DFT results

gaseous GaMe2(PH3) (name: dimethyl(phosphine)gallium) was studied in ωB97M-V//ωB97X-D3(BJ), where its anion total energy change from the neutral's equilibrium geometry to its own (a weakly bound complex of fragments) equals -0.51 eV.